alpha-Al$_2$O$_3$, O vacancy defect paired with a substitutional Si impurity at the Al site, charge -2, spin 1/2, about C1 symmetry, nucleus: Al with 5 O at 1.79 to 2.16 Å, 2.33 Å from the atom with the most spin by r2SCAN on HSE06 geometries (remark: the isotropic part lacks core polarization) -> a$_{iso}$(²⁷Al) 110 MHz, ²⁷Al dipolar hyperfine coupling b (A$_∥$ = a$_{iso}$ + 2b) 6.25 MHz
wurtzite AlN in P63mc, O on N's site next to a vacancy of N, charge +1, spin 1/2, about Cs symmetry, nucleus: Al with 3 N at 1.85 to 1.86 Å and 1 O at 1.90 Å, 3.19 Å from the atom with the most spin by r2SCAN on HSE06 geometries (remark: the isotropic part lacks core polarization) -> a$_{iso}$(²⁷Al) 12.4 MHz, ²⁷Al dipolar hyperfine coupling b (A$_∥$ = a$_{iso}$ + 2b) 1.35 MHz